DFT results

Calculations on MoSi2-type Zr2Cu with r²SCAN yield a root mean square electron velocity on the Fermi surface of 0.46 ×10⁶ m/s, a logarithmic average phonon frequency ω_log of 9.7 meV, a root-mean-square phonon energy ħω_2 weighted by electron–phonon coupling of 14 meV, an electron-phonon coupling constant λ times mean square phonon energy of 93 meV², a phonon energy at 50% of the integrated e-ph coupling strength λ of 9.0 meV and a maximum phonon energy of 28 meV.
Calculations on A15 V3Sb (space group Pm-3n) with PBEsol + spin-orbit coupling yield a root mean square electron velocity on the Fermi surface of 0.22 ×10⁶ m/s, a logarithmic average phonon frequency ω_log of 23 meV, a root-mean-square phonon energy ħω_2 weighted by electron–phonon coupling of 27 meV, an electron-phonon coupling constant λ times mean square phonon energy of 260 meV², a phonon energy at 50% of the integrated e-ph coupling strength λ of 29 meV and a maximum phonon energy of 35 meV.
With r²SCAN, we obtain for IrPdB (space group Fdd2) a root mean square electron velocity on the Fermi surface of 0.36 ×10⁶ m/s, a logarithmic average phonon frequency ω_log of 14 meV, a root-mean-square phonon energy ħω_2 weighted by electron–phonon coupling of 25 meV, an electron-phonon coupling constant λ times mean square phonon energy of 240 meV², a phonon energy at 50% of the integrated e-ph coupling strength λ of 13 meV and a maximum phonon energy of 89 meV.
With r²SCAN, we obtain for NbAs (space group P-6m2) a root mean square electron velocity on the Fermi surface of 0.38 ×10⁶ m/s, a spin-summed Fermi-level DOS of 0.18 per eV per atom, an Eliashberg coupling constant λ of 0.08, a λtr of 0.10, a λtr-weighted median phonon energy of 26 meV and an energy below which phonons contribute half of the electrical resistivity at 77 K of 18 meV.
Calculations on La3MgO (space group Pm-3m) with r²SCAN yield a root mean square electron velocity on the Fermi surface of 0.53 ×10⁶ m/s, a logarithmic average phonon frequency ω_log of 12 meV, a root-mean-square phonon energy ħω_2 weighted by electron–phonon coupling of 16 meV, an electron-phonon coupling constant λ times mean square phonon energy of 110 meV², a phonon energy at 50% of the integrated e-ph coupling strength λ of 10 meV and a maximum phonon energy of 42 meV.
Calculations on Ti6ON2 (space group P-31m) with r²SCAN yield a root mean square electron velocity on the Fermi surface of 0.27 ×10⁶ m/s, a logarithmic average phonon frequency ω_log of 30 meV, a root-mean-square phonon energy ħω_2 weighted by electron–phonon coupling of 37 meV, an electron-phonon coupling constant λ times mean square phonon energy of 580 meV², a phonon energy at 50% of the integrated e-ph coupling strength λ of 30 meV and a maximum phonon energy of 72 meV.
Calculations on Au5Sn (space group R32) with r²SCAN yield a root mean square electron velocity on the Fermi surface of 1.07 ×10⁶ m/s, a logarithmic average phonon frequency ω_log of 5.8 meV, a root-mean-square phonon energy ħω_2 weighted by electron–phonon coupling of 7.7 meV, an electron-phonon coupling constant λ times mean square phonon energy of 34 meV², a phonon energy at 50% of the integrated e-ph coupling strength λ of 5.7 meV and a maximum phonon energy of 16 meV.
Calculations on Pb (space group Fm-3m) with PBEsol + spin-orbit coupling yield a root mean square electron velocity on the Fermi surface of 1.30 ×10⁶ m/s, a logarithmic average phonon frequency ω_log of 4.8 meV, a root-mean-square phonon energy ħω_2 weighted by electron–phonon coupling of 5.4 meV, an electron-phonon coupling constant λ times mean square phonon energy of 46 meV², a phonon energy at 50% of the integrated e-ph coupling strength λ of 4.6 meV and a maximum phonon energy of 8.5 meV.
Calculations on BaIrIn2 (space group Cmcm) with r²SCAN yield a root mean square electron velocity on the Fermi surface of 0.55 ×10⁶ m/s, a logarithmic average phonon frequency ω_log of 8.9 meV, a root-mean-square phonon energy ħω_2 weighted by electron–phonon coupling of 11 meV, an electron-phonon coupling constant λ times mean square phonon energy of 49 meV², a phonon energy at 50% of the integrated e-ph coupling strength λ of 9.2 meV and a maximum phonon energy of 20 meV.
Calculations on SnP (space group I4mm) with PBEsol + spin-orbit coupling yield a root mean square electron velocity on the Fermi surface of 1.34 ×10⁶ m/s, a logarithmic average phonon frequency ω_log of 17 meV, a root-mean-square phonon energy ħω_2 weighted by electron–phonon coupling of 22 meV, an electron-phonon coupling constant λ times mean square phonon energy of 180 meV², a phonon energy at 50% of the integrated e-ph coupling strength λ of 25 meV and a maximum phonon energy of 34 meV.
Calculations on CaIrGe3 (space group I4mm) with PBEsol + spin-orbit coupling yield a root mean square electron velocity on the Fermi surface of 0.59 ×10⁶ m/s, a logarithmic average phonon frequency ω_log of 13 meV, a root-mean-square phonon energy ħω_2 weighted by electron–phonon coupling of 16 meV, an electron-phonon coupling constant λ times mean square phonon energy of 120 meV², a phonon energy at 50% of the integrated e-ph coupling strength λ of 13 meV and a maximum phonon energy of 34 meV.
Calculations on Y3Mg3CuZn2 (space group P-62m) with r²SCAN yield a root mean square electron velocity on the Fermi surface of 0.38 ×10⁶ m/s, a logarithmic average phonon frequency ω_log of 13 meV, a root-mean-square phonon energy ħω_2 weighted by electron–phonon coupling of 15 meV, an electron-phonon coupling constant λ times mean square phonon energy of 110 meV², a phonon energy at 50% of the integrated e-ph coupling strength λ of 13 meV and a maximum phonon energy of 34 meV.